DFT results

Formula  Method  Bi-Si bond distance to the departing ligand in the reactant complex [Å]  Total Wiberg-Mayer bond index to the leaving ligand  Compliance-based force constant of the bond that breaks [N/m]  Bader charge of the leaving ligand in the reactant [e]  De to unrelaxed fragments [kJ mol⁻¹]
the gas-phase reaction Bi(SiMe3)3 → Bi(SiMe3)2 + SiMe3  PBE0-D3(BJ)  2.651  0.93  120  0.10  255